DFT results

Task: estimate the r2SCAN+rVV10 result for a surface Al atom (bonded to 4 O and F, and to O of the adsorbate; 1.7 Å below the adsorbate-free surface's top heavy atom) beside intact adsorbed HCOOH on amorphous Al2O3 with a surface fluorine density of 7.2 nm⁻² (adsorbed at an areal density of 0.90/nm²) (remark: one small patch, and a learned potential made the glass; the surface is metastable, as it has a lower form).
Answer: shortest bond length Al-O 1.83 Å, longest bond length Al-O 2.14 Å, bond length Al-F 1.84 Å and bond length Al-O (to the adsorbate) 1.89 Å